HSE06 gives a neutral Fr-site vacancy (VFr) in As1 F5 Fr2 O1 (I4mm) (36-site supercell) a theoretical widest gap near the Fermi level of 4.557 eV, a theoretical gap between filled and empty levels of 0.092 eV, a net spin moment of the cell of 1 μB and a largest spin moment on one atom of 0.381 μB.

MACE-MPA-0 (machine-learned potential) predicts that Fe3As (Pm-3m) (remark: without LO-TO splitting) has a highest zone-center phonon frequency of 205 cm-1.

r2SCAN+D3(BJ) predicts that a free-standing 2D crystal of scandium oxide bromide (Pmmn) (1-layer) has an electron affinity of 3.86 eV.

r2SCAN+D3(BJ) predicts that a neutral Ta-site vacancy (VTa) (site 2 of 2) in S1 Se7 Ta2 W2 (P3m1) (48-site supercell) has a density of states within about 0.4 eV of the Fermi level of 0.299 states/eV per atom.